First-principles data

| Compound | Symmetry | System | Theory | Average DOS within approximately ±0.4 eV of the Fermi level [states/eV per atom] |
|---|---|---|---|---|
| Au1 In1 Sb1 | P3m1 | neutral V(Au), 27 atoms/cell | mBEEF | 0.488 |